Crystal  Space group  Case  Method  Remark  Electron effective mass [m₀]  expt.
n-decane (C₁₀H₂₂)  -  at 1.5 GPa  HSE06+D3  -  0.80  -
rhombohedral ordered In₀.₄Al₀.₆P  R3m, no. 160  (101̄0) plane strained biaxially by +1.5%, remaining dimensions unchanged  DFT-PBEsol  -  0.37  -
trigonal Ge₂Bi₂Te₅  -  (0001) plane strained biaxially by -2.4%, remaining dimensions unchanged  r2SCAN+rVV10  -  0.14  -
trigonal LiRhSe₂  P3̄m1, no. 164  -  r2SCAN+rVV10  doubtful  0.53  -
trigonal Mg₅ZnSe₃Te₃  P3m1, no. 156  under biaxial strain of -0.75% in the (112̄0) plane  DFT-HSE06  -  0.20  -
trigonal ordered Ga₀.₅Al₀.₅P  P3m1, no. 156  under biaxial strain of +2% in the (0001) plane  DFT (LDA)  -  0.15  -
lithium niobate-type magnesium titanium trioxide  -  under biaxial strain of -1% in the (0001) plane  DFT-HSE06  -  1.67  -
wurtzite magnesium selenide  P6₃mc, no. 186  -  WC  -  0.18  -
rhombohedral MnB₂GeO₆  R3̄, no. 148  ferromagnetic order  r2SCAN+rVV10  -  0.64  -
rhombohedral cesium hexafluorobromate(V) (CsBrF₆)  R3̄m, no. 166  -  DFT-r2SCAN  doubtful  1.94  -
tetragonal SnHgZn₂S₄  I4̄2m, no. 121  under biaxial strain of -2% in the (001) plane  WC  -  0.36  -
K2HgSiSe4  I-42m  -  HSE12  -  0.31  -
CaMgOS  P63mc  -  TM  -  0.35  -
monoclinic benzene (C₆H₆)  P2₁/c, no. 14  -  rVV10  -  1.41  -
triclinic C₄H₅BrN₂O  P1̄, no. 2  at 2 GPa  HSE12+SOC  doubtful  2.39  -
rhombohedral ordered Cd₀.₂Hg₀.₄Zn₀.₄S  R3m, no. 160  -  DFT-PBEsol  doubtful: the gap is so narrow that the bands may be inverted  0.06  -
CsYS2  R-3m  -  LAK  -  0.50  -
orthorhombic In₂AsPS₆  Pmmm, no. 47  -  DFT-r2SCAN  -  0.68  -
monoclinic Y₂Si₂S₇  C2/m, no. 12  -  DFT (LDA)  -  0.40  -
triclinic C₁₀H₁₀O₄S₂  P1̄, no. 2  at 2 GPa  rVV10  doubtful  2.15  -
tetragonal ordered Hf₀.₅Ti₀.₅O₂  P4̄m2, no. 115  -  MS2  doubtful  1.16  -
Sn2Pb2SSe3  P3m1  at 3 GPa  DFT-r2SCAN  doubtful  0.21  -
orthorhombic HfO₃  Cmcm, no. 63  -  DFT (LDA)  -  0.98  -
Ba5SrTi4O14  Amm2  at 3 GPa  r2SCAN-L  -  0.68  -
rhombohedral Mg₆S₃Se₂Te  R3m, no. 160  -  DFT-PBEsol  -  0.22  -
C10H4N4S4  P21/c  at 4 GPa  DFT (LDA)  -  2.75  -
tetragonal Li₂TlICl₂  I4̄2m, no. 121  -  DFT (LDA)  -  0.48  -
Sr2Ca2MgCdP4  Cm  +1% uniaxial strain along [100]  DFT-PBEsol  -  0.35  -
CdI2-type stannic selenide  -  -  r2SCAN+D3(BJ)  -  0.33  electron mass 2.9 m_e (trigonal, density-of-states)
trigonal Sr₃Mg₂Ag₂As₄  P3̄m1, no. 164  -  DFT-HSE06  -  0.08  -
triclinic elemental nitrogen (N)  P1̄, no. 2  at 1 GPa  r2SCAN+D3(BJ)  -  1.12  -
Li3VO4  I-42m  -  DFT-HSE06  doubtful  4.14  -